Computed values

Crystal & Symmetry & Functional & Result \\
\hline
K3Pd2H4 & Cmcm & DFT (r2SCAN) & V$_{zz}$(H) -0.47 ×10²¹ V/m²; asymmetry parameter η of the H EFG tensor 0.14; H NQCC (absolute value) 0.032 MHz; highest H NQR frequency 0.025 MHz \\
lithium actinium chloride LiAcCl$_4$ & I4$_1$/a & r2SCAN+rVV10 & in-plane (ab) hole effective mass 5.7 m0; m*$_h$,∥c 7.9 m0 \\
intermetallic Au$_9$Sn & C2/m & DFT (r2SCAN) & calculated energy band gap 0.00 eV \\
yttrium zirconium sulfide Y$_2$ZrS$_5$ & Cmcm & r2SCAN+SOC & spin splitting of the valence band 0.00 meV; valence-band linear Rashba/Dresselhaus spin-splitting coefficient 0.00 eV Å; conduction-band spin splitting 0.00 meV; conduction band spin splitting parameter α$_c$ 0.00 eV Å \\
Au1 Ca1 La1 Si3 & Fmmm, #69 & DFT (r2SCAN) & La NQCC (absolute value) 3.62 MHz; highest La NQR frequency 0.749 MHz \\
calcium nickel germanide CaNi$_3$Ge$_2$ & P6$_3$/mmc & DFT (r2SCAN) & C11 197 GPa; C12 136 GPa; C13 46.0 GPa; C33 143 GPa; C44 44.1 GPa \\
La8GaAl7O24 & Pm-3m & DFT (r2SCAN) & C11 360 GPa; C12 136 GPa; C44 162 GPa \\
Ag3ZrBr7 & Cm & r2SCAN+SOC & spin splitting of the valence band 0.00 meV; conduction-band spin splitting 0.00 meV \\
Al$_2$FeNiRh$_2$Ti$_2$ & P-4m2 & DFT (r2SCAN) & d(log moment)/d(log volume) 6.44; bulk modulus 183 GPa \\
braggite PdPt$_3$S$_4$ & - & DFT (r2SCAN) & calculated min. direct gap 0.51 eV; bandgap calculated with spin–orbit coupling (SOC) 0.37 eV \\
barium cerium titanium sulfide Ba$_3$CeTiS$_6$ & R-3c & r2SCAN+rVV10 shifted to the HSE06 gap & zero-frequency electronic refractive index 2.32; ε$_{inf}$ 5.37; n(589 nm) 2.79; Δn(λ → ∞) 0.195; birefringence at 589 nm 0.269; direct absorption edge (α = 1 μm⁻¹) 2.09 eV \\
Ca2PtZn7 & P-4m2 & DFT (r2SCAN) & 3d-projected local density of states at the Fermi level per eV per calcium atom 0.59; 5d-projected local density of states at the Fermi level per eV per platinum atom 0.25; 3d-projected local density of states at the Fermi level per eV per zinc atom 0.007 \\